Computed values

LDA on r2SCAN geometries run on CoAl (space group Pm-3m), slip by [001] on (110) (remark: not checked against measurements) finished: unstable SFE with out-of-plane relaxation only = 2041 mJ/m²
r2SCAN + T-matrix and Boltzmann transport run on 2H-AlN, substitutional Si impurity at the N site (SiN), direction-averaged, q = -1, n_def = 1e20 cm⁻³, carrier-phonon scattering not included (remark: this method missed its lab check on dopants that give free carriers; the change in the bonds probably reaches beyond the atoms calculated) finished: lattice thermal conductivity κ_L at 300 K in the mass-only approximation for defect scattering = 307 W/mK
LAK on r2SCAN geometries run on amorphous InGaZnO4 of low density (5.53 g/cm³), O atom (bonded to 1 In, 1 Ga and 1 Zn; 2.93 Å from the defect) at an O vacancy holding one H (charge -1; as H on metal; the missing O was bonded to 3 In and 1 Ga; nearest metals Zn at 1.4 Å, In at 1.8 Å, In at 2.3 Å, Ga at 3.0 Å and Ga at 3.5 Å) (remark: such values missed their lab check; a learned potential made the glass; metals trap two of the electrons, and in HSE06 such forms are almost never as stable as charge +1; includes a lasting rearrangement of the glass) finished: ¹⁷O C_Q = 4.11 MHz
DFT (r2SCAN) run on Co substituting for Al at the coincidence interface of CoAl(110) with Si-terminated 3C-SiC(111), one antisite atom per 0.90 nm², matched at 8:11 surface cells, rotated by 12.4°, SiC strained by 3.1% and -3.3% (remark: not checked against measurements; an idealized interface, with no sites tried inside the SiC; the host has moments that may be an artifact; the interface was relaxed in a higher electronic state) finished: ΔE_seg^s, bulk CoAl substitutional site → CoAl fracture surface, antisite atom (negative if segregation is favored) = -0.40 eV
r2SCAN ΔSCF on r2SCAN+rVV10 geometries run on bare m-HfO2(-111) surface, C atom (bonded to O and 2 C) of intact adsorbed hexafluoroacetylacetone (enol), areal coverage of 0.76 per square nanometer (remark: not checked against measurements; at best metastable, as a reacted form is lower) finished: chemical shift in C 1s binding energy against C bonded to O and 2 C in gaseous 1,1,1,5,5,5-hexafluoro-2,4-pentanedione (bonds of 1.23, 1.43 and 1.54 Å to heavy atoms) = -2.22 eV, initial-state part of the C 1s shift (relative to C bonded to O and 2 C in gaseous Hhfac, 1.23, 1.43 and 1.54 Å from its heavy neighbours) = -0.88 eV, final-state (screening) part of the C 1s shift (relative to C bonded to O and 2 C in gaseous Hhfac, 1.23, 1.43 and 1.54 Å from its heavy neighbours) = -1.34 eV
r2SCAN+rVV10 with PBEsol's Born charges and ε∞ run on perovskite BaTiO3 with 1 Si for Ti in 8 formula units, stress-free, space group Cm, pseudocubic axes a ≤ b ≤ c, single domain at 0 K and fixed strain (remark: this method missed its lab check; functionals give different space groups; the cell is polar, so this may be a frozen ferroelectric's response) finished: mean static dielectric constant ε_0 = 97.3, ε_a(0) = 135, b-axis static k value = 135, c-axis static dielectric constant = 21.4
PBE0-D3(BJ)//ωB97X-D3(BJ) run on cleavage of the CF2CO–F bond in gas-phase CF3CO, parent molecule: trifluoroacetyl radical (remark: not checked against measurements) finished: D_0 = 3.79 eV
harmonic transition-state theory on RPBE//rev-vdW-DF2 run on the reaction HI* → H* + I* on Al/Ni-terminated NiAl(110) precovered with 4.3 I per nm², 0.94 nm² cell (remark: any barrier to entering the layer is left out) finished: log10 γ (reaction probability per gas-phase collision with the surface, no blocking by the layer, 300 °C) = -6.0
r2SCAN+rVV10 run on surface-hydroxylated α-Al2O3(0001) with bridge-bonded OH at an areal density of 15.3 nm⁻², band of the bend of OH bonded to two Al (the higher in wavenumber of 2 such; one mode per cell) at the reacting site before the step O-H* + SiH2Cl2 → O-SiH2Cl* + HCl, 1.4 nm² surface cell (remark: not checked against measurements) finished: IR intensity per cell with the field normal to the surface = 1.6 km/mol
rev-vdW-DF2//r2SCAN+rVV10 run on fluorinated β-Ga2O3(010) with 11.6 F/nm², reaction Ga(SCH3)* + 2 F* → Ga vacancy + GaF2(SCH3)(g) at a top Ga atom (originally bonded to 3 F and 2 O), 1.37 nm² supercell (remark: not checked against measurements; the surface is metastable, as it has a lower form) finished: desorption energy of the volatile etch product = 4.60 eV
DFT (LDA) run on monoclinic P21/c ZrO2 with 3.12% cation-site Ba doping and 1.56% of O sites vacant for charge compensation, ε_xx = ε_yy = -2% referred to the polar phase's (001) plane, this phase's own lowest-energy orientation, one SQS realization, Zr31BaO63 (remark: not checked against measurements) finished: shortest pseudocubic lattice parameter = 4.917 Å, middle pseudocubic lattice parameter = 5.127 Å, largest of the three pseudocubic cell lengths = 5.323 Å
ωB97M-V//r2SCAN+rVV10 run on amorphous Si3N4 surface with 4.3 NH2 nm⁻² and 4.3 NH nm⁻², reaction N-H* + B2H6 → N-B2H5* + H2, surface cell area 1.16 nm² (remark: r2SCAN+rVV10 missed its lab check on barriers; a higher saddle may lie on the way; its edge-sharing tetrahedra may be unusually reactive; one patch of a glass that a learned potential made; other bonds change too; the saddle may be that of another motion; the slab has a lower form) finished: ΔE‡ (from the adsorbed state) = 2.09 eV, transition-state level, with the zero of energy at the separated reactants = 1.66 eV
detailed balance with unit sticking on r2SCAN+rVV10//rev-vdW-DF2 run on EtCpH adsorbed on Si-terminated NiSi2(111), EtCpH: 1-ethylcyclopentadiene (remark: the same calculation in rev-vdW-DF2 missed its lab check on binding energies) finished: log10 of the rate constant for desorption in s⁻¹ at 200 °C = 2.2, log10 of the rate constant for desorption in s⁻¹ at 300 °C = 5.1, log10 of the rate constant for desorption in s⁻¹ at 400 °C = 7.0
HSE06 (relaxed in HSE06) run on interstitial hydrogen in amorphous indium gallium zinc oxide (In:Ga:Zn = 2:3:1) (remark: a learned potential made the glass; not checked against measurements; leaves out levels buried in the valence band; some of its traps are shallow in r2SCAN, and may ionise in a larger cell) finished: standard deviation over sites of the filled Kohn-Sham defect level (charge -1, as a hydroxyl beside two trapped electrons) = 0.46 eV
r2SCAN on HSE06 geometries run on alpha-quartz SiO2, O-Zr pair (O_{i}–Zr_{Si}), charge +2, spin 1, about C1 symmetry, nucleus: Zr with 5 O at 1.89 to 2.36 Å, part of the defect, 3.45 Å from the atom with the most spin (remark: the isotropic part is numerically unsure by about 3 MHz; the isotropic part lacks core polarization; in a test radical the isotropic part was over 25% off the all-electron value) finished: ⁹¹Zr isotropic hyperfine coupling constant = 0.65 MHz
HSE06 ΔSCF on r2SCAN geometries run on amorphous In-Ga-Zn-O (In:Ga:Zn = 1:4:1), Ga atom (neighbours O at 1.83, 1.86, 1.88 and 1.91 Å; nearest metal Ga at 2.99 Å; 3.99 Å from the defect) at an O vacancy (charge +2; the missing O was bonded to 1 In and 2 Ga; nearest metals Ga at 2.6 Å, In at 2.7 Å, Ga at 3.1 Å, Ga at 3.3 Å and Zn at 3.4 Å) (remark: not checked against measurements; a learned potential made the glass; includes a lasting rearrangement of the glass; without the cell's charged background, about 0.2 eV higher per unit of positive charge) finished: ΔBE(Ga 2p) relative to the Ga mean in the defect-free film = 0.39 eV
DFT (r2SCAN) run on CaNiGe (space group P4/nmm, No. 129), relaxed using the r2SCAN functional finished: ⟨v_F⟩ = 4.38 ×10⁵ m/s
HSE06 on r2SCAN geometries run on amorphous In-Ga-Zn-O (In:Ga:Zn = 10:1:1), In atom (bonded to 6 O; 3.81 Å from the defect) at interstitial H (charge +1; as a hydroxyl; nearest metals In at 2.6 Å, In at 2.6 Å, Ga at 2.7 Å, In at 3.1 Å and Zn at 3.2 Å) (remark: such values missed their lab check, which had only other elements; a learned potential made the glass) finished: indium-115 quadrupolar coupling C_Q = 219 MHz
RPBE run on As DB [one Al, one Ga, one In back-bonded] near the Al2O3/As-terminated In0.5Ga0.5As(001) interface, 1.1 Å into the In0.5Ga0.5As from interface 1, the upper As-terminated (001) face of In0.5Ga0.5As against Al2O3, total charge 0, reaction: As• + H2 → As-H + H (remark: one path at one site in one model; the released atom ends up bonded, not free; not checked against measurements) finished: forward reaction barrier = 0.70 eV, reverse barrier = 0.87 eV, reaction energy = -0.17 eV
harmonic transition-state theory on RPBE//rev-vdW-DF2 run on Al(N(CH3)2)2F* decomposition to Al(N(CH3)2)F* and N(CH3)2* on the Al-terminated (100) surface of RuAl finished: log10 of the forward rate constant in s⁻¹ at 200 °C = 1.6, log10 of the forward rate constant in s⁻¹ at 300 °C = 3.7, log10 of the forward rate constant in s⁻¹ at 400 °C = 5.2, common logarithm of the rate constant of the back reaction in s⁻¹ per site, at 300 °C and unit coverages = 11.1, log10 of the reaction probability per incident gas molecule at 300 °C = -0.4
r2SCAN ΔSCF on r2SCAN+rVV10 geometries run on bare, unpassivated NiSi(010) (space group No. 62, Pnma setting, b shortest), Cl atom (bonded to Sn, and to Si of the surface; one of 2 alike) of intact adsorbed SnCl4, areal coverage of 0.89 per square nanometer (remark: not checked against measurements; the thin slab distorts; the surface is metastable, as it has a lower form; partly dissociated, with a bond stretched by over 18%; at best metastable, as a reacted form is lower) finished: Cl 2p3/2 binding energy shift relative to Cl bonded to Sn in gas-phase SnCl4 (work function of the adsorbate-free surface added) = -2.51 eV, Cl 2p3/2 XPS shift due to initial-state effects, relative to Sn-bound Cl in SnCl4 vapor, after adding the work function of the surface without adsorbate = 0.01 eV, final-state relaxation contribution to the Cl 2p3/2 chemical shift from chlorine bonded to tin in the free SnCl4 molecule, vacuum-referenced by adding the adsorbate-free surface's work function = -2.52 eV
DFT (r2SCAN) run on ZrO2 + 12.5 at.% Ti (cation basis), orthorhombic Pbca, antipolar, no applied stress, one SQS realization with cell contents Zr28Ti4O64 (remark: not checked against measurements) finished: shortest pseudocubic lattice parameter = 5.002 Å, middle pseudocubic lattice parameter = 5.065 Å, largest of the three pseudocubic cell lengths = 5.232 Å
r2SCAN+rVV10 run on MoF6 on unpassivated C54-TiSi2(001), 0.64 intact molecules per nm² (remark: partly dissociated, with a bond stretched by over 18%; the thin slab distorts; the surface is metastable, as it has a lower form; at best metastable, as a reacted form is lower in r2SCAN+rVV10; a bond of the surface opens) finished: net QTAIM charge of the adsorbate = -2.66 e, adsorption-induced work function change = 1.05 eV
HSE06 ΔSCF on r2SCAN geometries run on amorphous In-Ga-Zn-O (In:Ga:Zn = 1:1:2), Zn atom (neighbours O at 1.92, 1.97 and 2.04 Å; H at 1.67 Å; nearest metal In at 3.07 Å; 1.67 Å from the defect) at an O vacancy holding one H (charge -1; as H on metal; the missing O was bonded to 3 In and 1 Zn; nearest metals Zn at 1.9 Å, In at 2.2 Å, In at 2.6 Å, In at 3.1 Å and Zn at 3.7 Å) (remark: not checked against measurements; a learned potential made the glass; metals trap two of the electrons, and in HSE06 such forms are almost never as stable as charge +1; includes a lasting rearrangement of the glass; without the cell's charged background, about 0.2 eV higher per unit of positive charge) finished: ΔBE(Zn 2p) relative to the Zn mean in the defect-free film = 0.34 eV
ωB97M-V/C-PCM//B3LYP-D4 run on aqueous cleavage of the Sn-O bond of Sn(OH)3-OZn(OH)(H2O)2 (a cluster model of an oxide of In, Ga, Zn or Sn, such as IGZO or ITO) by water, hydrolytic cleavage in neat water with 3 additional explicit waters (remark: this method missed its lab check; includes the metal's uptake of water; the metal may hold too few waters; forms with a further bridge, which can be much lower, were left out) finished: Gibbs free energy of association of the separated reactants into the reactant complex at 25 °C = -112.6 kJ/mol, activation free energy ΔG‡ for breaking the Sn-O bond at 25 °C (referenced to infinitely separated reactants) = -59.6 kJ/mol, ΔG of the product complex vs. separated reactants (25 °C) = -62.4 kJ/mol
r2SCAN with HSE06 band edges run on zincblende ZnSe, Ru interstitial defect (Ru_{i}), at the chemical-potential limit giving the lowest formation energy, Δμ(Ru) = 0 eV (elemental reference) (remark: a lower state may be missing; not checked against measurements) finished: defect formation energy at the valence band maximum (q = +2) = 1.22 eV, defect formation energy at the valence band maximum (q = +1) = 2.13 eV, defect formation energy at the valence band maximum (q = 0) = 3.63 eV, defect formation energy at the valence band maximum (q = -1) = 6.41 eV, defect formation energy at the valence band maximum (q = -2) = 9.15 eV, formation energy ΔE_f with the Fermi level at the center of the bandgap = 3.34 eV
PBE0-D3(BJ)//ωB97X-D3(BJ) run on cleavage of the BF(OH)–F bond in gas-phase BF2(OH) (remark: not checked against measurements) finished: D_0 = 7.06 eV
transition-state theory on optB88-vdW//r2SCAN+rVV10 run on bare cobalt(0001), reaction MoO2Cl2 → MoO2Cl* + Cl* at a full inhibitor layer of (dimethylamino)trimethylsilane (bound by SiMe3(NMe2) → SiC5H14N* + ½ H2; 2.0 per nm²), A = 1.47 nm², P = 10 Pa (remark: not checked against measurements; from a constrained structure, not a true saddle; the product can fall back, so it assumes a further step that takes 1 s; with estimated vibrations) finished: base-10 logarithm of the per-site net rate in s⁻¹ at 250 °C, assuming no competing reactions = 2.9, base-10 logarithm of the per-site net rate in s⁻¹ at 400 °C, assuming no competing reactions = 2.3, base-10 logarithm of the per-site net rate in s⁻¹ at 550 °C, assuming no competing reactions = 1.9
r2SCAN-D4/SMD//B3LYP-D4 with no outer waters run on aqueous conversion of [Ru(HPO4)(H2O)5]⁺ (octahedral, doublet, ligand bound by 1 phosphoryl O, protonated at phosphoryl O) to [Ru(H2PO4)(OH)(H2O)4]⁺ (octahedral, doublet, ligand bound by 1 phosphoryl O, protonated at phosphoryl O ×2), balanced by liquid water; ligand, in any protonation state: phosphate (remark: not checked against measurements) finished: ΔG⦵ at 25 °C = -7.8 kJ/mol
HSE06-D3(BJ)//r2SCAN+rVV10 run on Si0.5Ge0.5(100)-(2×1), with one H on each dimer atom, reaction Si-H* + PH3 → Si-PH2* + H2, 1.22 nm² cell (remark: r2SCAN+rVV10 missed its lab check on barriers; one random arrangement of the alloy) finished: ΔE‡ (from the adsorbed state) = 2.14 eV, transition-state level, with the zero of energy at the separated reactants = 1.80 eV
HISS run on regular network Zn-O bond near the interface of a-InGaZn4O7 with an a-Al2O3 overlayer, 0.2 Å into the amorphous Al2O3 from interface 1, total charge 0, reaction: Zn-O + H2O → Zn-OH + H-O (remark: one path at one site in one model; not checked against measurements) finished: forward reaction barrier = 1.40 eV, reverse barrier = 1.26 eV, reaction energy = 0.14 eV
r2SCAN+rVV10 run on shorted parallel-plate capacitor made of (0001)-oriented WZ Al0.67Sc0.33N and (111)-oriented, vanadium-terminated VN electrodes, 8 cation monolayers, alloy ordered with zigzag chains of the minor cation, misfit taken up by straining the rocksalt VN, atomically abrupt interfaces, no domain walls, numbering starts at the interface with negative polarization charge (remark: not checked against measurements; an electrode reconstructed) finished: local density of states at the Fermi energy in cation plane 7 = 0.0093 per eV per cation, local density of states at the Fermi energy in cation plane 8 = 0.038 per eV per cation